According to RPBE on rescaled r2SCAN geometries, N trapped at a vacancy in hexagonal Os (space group P6_3/mmc) (N coordinated by 3 Os) (remark: not checked against measurements) has a vacancy trapping energy of interstitial nitrogen neglecting zero-point energy (positive when trapping is favorable) of 2.09 eV and a trapping energy of interstitial nitrogen at the vacancy (positive if trapping is favourable, including r2SCAN zero-point energy) of 2.14 eV.

According to r2SCAN+rVV10 on rescaled r2SCAN geometries, N trapped at a vacancy of Ru in RuO2 (space group P42/mnm) (N next to 1 O, one O atom moved from its own site to a site of Ru) (remark: not checked against measurements; run without spin, though r2SCAN would give the crystal moments) has a vacancy trapping energy of interstitial nitrogen neglecting zero-point energy (positive when trapping is favorable) of 2.79 eV and a trapping energy of interstitial nitrogen at the vacancy (positive if trapping is favourable, including r2SCAN zero-point energy) of 2.76 eV.

According to PBEsol on rescaled r2SCAN geometries, N trapped at a vacancy of Nb in tetragonal Al3Nb (space group I4/mmm) (N coordinated by 5 Al) (remark: not checked against measurements) has a vacancy trapping energy of interstitial nitrogen neglecting zero-point energy (positive when trapping is favorable) of 1.20 eV and a trapping energy of interstitial nitrogen at the vacancy (positive if trapping is favourable, including r2SCAN zero-point energy) of 1.20 eV.

At the PBEsol on rescaled r2SCAN geometries level, N trapped at a vacancy of Ti in hexagonal Ti5Si3 (space group P6_3/mcm) (energetically most favorable Ti site, N adjacent to 5 Ti) (remark: not checked against measurements; includes the vacancy's move to another kind of site; a site further from the vacancy may bind it more) shows a vacancy trapping energy of interstitial nitrogen neglecting zero-point energy (positive when trapping is favorable) of -1.16 eV and a trapping energy of interstitial nitrogen at the vacancy (positive if trapping is favourable, including r2SCAN zero-point energy) of -1.16 eV.